Simulation summary

PBEsol run on Ti5C2N3 (space group R-3m) finished: lattice parameter a = 2.998 angstrom, c lattice constant = 36.74 angstrom, ρ = 5.320 g cm⁻³, mean nearest-neighbour (NN) spacing = 2.108 angstrom, shortest center-to-vertex distance in the Ti coordination polyhedron = 2.100 angstrom, distance from titanium to the furthest atom in its first coordination sphere = 2.145 angstrom
PBE run on Zn3S2Se (space group P3m1), -2.4% biaxial strain in the (11-20) plane finished: lattice parameter a = 3.867 angstrom, c lattice constant = 9.376 angstrom, ρ = 4.545 g cm⁻³, mean nearest-neighbour (NN) spacing = 2.344 angstrom, shortest center-to-vertex distance in the Se coordination polyhedron = 2.411 angstrom, distance from selenium to the furthest atom in its first coordination sphere = 2.444 angstrom
PBEsol run on Cu6TaVSe8 (space group P-4m2), -2% biaxial strain in the (001) plane finished: lattice parameter a = 7.704 angstrom, c lattice constant = 5.613 angstrom, ρ = 6.206 g cm⁻³, mean nearest-neighbour (NN) spacing = 2.380 angstrom, shortest center-to-vertex distance in the Cu coordination polyhedron = 2.358 angstrom, distance from copper to the furthest atom in its first coordination sphere = 2.415 angstrom
PBE+U run on Mn4Ti2O9F2 (space group C2/m) finished: lattice parameter a = 13.37 angstrom, unit cell dimension b = 3.223 angstrom, c lattice constant = 11.23 angstrom, conventional-cell β = 115.0 °
PBE run on dinickel germanide (space group P63/mmc), under 20 GPa pressure finished: lattice parameter a = 3.922 angstrom, c lattice constant = 4.910 angstrom, ρ = 9.650 g cm⁻³, mean nearest-neighbour (NN) spacing = 2.328 angstrom, shortest center-to-vertex distance in the Ge coordination polyhedron = 2.264 angstrom, distance from germanium to the furthest atom in its first coordination sphere = 2.575 angstrom; vs measured: Ni2Ge (NiAs type, P63/mmc) at ambient pressure: a = 3.95, c = 5.04 Å
PBE run on Al2AsSb (space group R3m), +0.75% biaxial strain in the (0001) plane finished: lattice parameter a = 4.261 angstrom, c lattice constant = 20.70 angstrom, ρ = 3.837 g cm⁻³, mean nearest-neighbour (NN) spacing = 2.549 angstrom, shortest center-to-vertex distance in the Sb coordination polyhedron = 2.647 angstrom, distance from antimony to the furthest atom in its first coordination sphere = 2.691 angstrom
PBE run on TiBiSc2O6 (space group R32) finished: lattice parameter a = 5.609 angstrom, c lattice constant = 14.14 angstrom, ρ = 5.723 g cm⁻³, mean nearest-neighbour (NN) spacing = 2.007 angstrom, shortest center-to-vertex distance in the Ti coordination polyhedron = 1.860 angstrom, distance from titanium to the furthest atom in its first coordination sphere = 1.860 angstrom
PBE run on MgLa2O4 (space group I4/mmm) finished: lattice parameter a = 3.926 angstrom, c lattice constant = 12.58 angstrom, ρ = 6.271 g cm⁻³, mean nearest-neighbour (NN) spacing = 2.145 angstrom, shortest center-to-vertex distance in the La coordination polyhedron = 2.320 angstrom, distance from lanthanum to the furthest atom in its first coordination sphere = 2.825 angstrom